Pb4S3Se (I4/mmm) was studied in hybrid DFT (HSE06), where its theoretical smallest direct gap equals 0.767 eV.